First-principles data

* cristobalite silicon dioxide (P4₁2₁2), (001) facet, 7.0 Å film: PBEsol average nearest-neighbor distance 1.594 Å, geometric slab thickness excluding atomic radii 6.080 Å, shortest interatomic distance 1.529 Å
* SnSiO4 (C2221), (110) surface, 15.4 Å film: r2SCAN average nearest-neighbor distance 1.681 Å, geometric slab thickness excluding atomic radii 13.21 Å, shortest interatomic distance 1.592 Å
* calcium acetylide (Cmcm), (001) facet, 9.5 Å film: PBE average nearest-neighbor distance 1.737 Å, geometric slab thickness excluding atomic radii 7.983 Å, shortest interatomic distance 1.305 Å
* orthorhombic platinum silicide (Pnma), (100) facet, 11.2 Å film: PBEsol average nearest-neighbor distance 2.392 Å, geometric slab thickness excluding atomic radii 10.14 Å, shortest interatomic distance 2.346 Å
* ordered Cd₀.₅Zn₀.₅S (P3m1), (112̄0) facet, 9.8 Å film: PBEsol average nearest-neighbor distance 2.361 Å, geometric slab thickness excluding atomic radii 8.636 Å, shortest interatomic distance 2.228 Å
* Ga₂AlAs₃ (Imm2), (010) facet, 12.1 Å film: r2SCAN average nearest-neighbor distance 2.435 Å, geometric slab thickness excluding atomic radii 10.48 Å, shortest interatomic distance 2.420 Å
* ordered GaSe₀.₅S₀.₅ (P3̄m1), two-dimensional (2D) nanosheet, 4 layers: PBE+D3(BJ) average nearest-neighbor distance 2.408 Å, thickness between the outermost atoms 28.19 Å, mean interlayer d-spacing 7.794 Å
* PbHgTe₂ (R3m), two-dimensional (2D) nanosheet, 3 layers: r2SCAN+D3(BJ) average nearest-neighbor distance 2.890 Å, thickness between the outermost atoms 22.35 Å, mean interlayer d-spacing 8.503 Å